{"compound": "Zn3InSb3", "space_group": "R-3", "method": "r2SCAN+rVV10", "dip position in the reflection spectrum [nm]": 700, "reflectivity at the dip [%]": 45}
{"compound": "rhombohedral Sc4RhAgGa2", "space_group": "R-3m", "method": "r2SCAN", "dip position in the reflection spectrum [nm]": 460, "reflectivity at the dip [%]": 38}